Simulation summary

La$_{4}$Cu$_{2}$F (No. 139) by r2SCAN meta-GGA → shear modulus 19 GPa, Young's modulus 50 GPa
Na$_{2}$Pt$_{3}$Al$_{9}$ (No. 63) by r2SCAN meta-GGA → shear modulus 65 GPa, Young's modulus 161 GPa
HfMo2 (Fd-3m) by r2SCAN meta-GGA → shear modulus 71 GPa, Young's modulus 192 GPa
TiTaN (P4/nmm) by DFT (PBEsol) → shear modulus 98 GPa, Young's modulus 259 GPa
MoFeCa2O6 (P21/c, No. 14) by r²SCAN+U → shear modulus 65 GPa, Young's modulus 170 GPa
Hf$_{2}$ZrO (No. 9) by r²SCAN+rVV10 → shear modulus 80 GPa, Young's modulus 205 GPa
FeCoGa (No. 164) by r2SCAN meta-GGA → shear modulus 48 GPa, Young's modulus 131 GPa
Mo7Tc (Im-3m) by r2SCAN meta-GGA → shear modulus 130 GPa, Young's modulus 338 GPa
LN-type ZnTiO$_{3}$ by r²SCAN+rVV10 → shear modulus 82 GPa, Young's modulus 216 GPa
Ba3Au2Sn3 (Cmcm) by DFT (PBEsol) → shear modulus 21 GPa, Young's modulus 54 GPa
TmTaB$_{4}$ (No. 55) by r2SCAN meta-GGA → shear modulus 190 GPa, Young's modulus 444 GPa
ZnScGaO$_{4}$ (No. 160) by r2SCAN meta-GGA → shear modulus 69 GPa, Young's modulus 184 GPa